DFT results

Within PBEsol, a Gd₂AgZn(110) slab (P4/mmm) (thickness t = 5.1 Å) is found to have a surface energy per unit area of 1.10 J m⁻². a TaSn₂(0001) slab (P6₄22) (thickness t = 14.8 Å) was studied in HSE06, where its work function Φ equals 4.33 eV.